First-principles data

Task: estimate the r2SCAN result for Lu2Au3Al5 [Cmc2_1, #36].
Answer: r2SCAN square-wire resistivity ρ (w = 8 nm, T = 300 K) 21.8 μΩ-cm

Task: estimate the r2SCAN result for SmGaSb2 [C2221].
Answer: r2SCAN square-wire resistivity ρ (w = 8 nm, T = 300 K) 59.7 μΩ-cm

Q: What does r2SCAN give for Dy6Ga3Sn7 [P-6, #174]?
A: The r2SCAN square-wire resistivity ρ (w = 8 nm, T = 300 K) is 45.4 μΩ-cm.

Q: What does r2SCAN give for HfBeBC [P-3m1, #164]?
A: The r2SCAN square-wire resistivity ρ (w = 8 nm, T = 300 K) is 51.3 μΩ-cm.

Q: What does r2SCAN give for Hf3BSe2 [P6_3/mmc, #194]?
A: The r2SCAN square-wire resistivity ρ (w = 8 nm, T = 300 K) is 27.6 μΩ-cm.

Q: What does r2SCAN give for CaAu2Si2 [I4/mmm, #139]?
A: The r2SCAN square-wire resistivity ρ (w = 8 nm, T = 300 K) is 25.7 μΩ-cm.

Task: estimate the r2SCAN result for SrNiGa6 [P4/mmm, #123].
Answer: r2SCAN square-wire resistivity ρ (w = 8 nm, T = 300 K) 25.3 μΩ-cm

Q: What does r2SCAN give for YCu2Zn [P6_3/mmc, #194]?
A: The r2SCAN square-wire resistivity ρ (w = 8 nm, T = 300 K) is 28.0 μΩ-cm.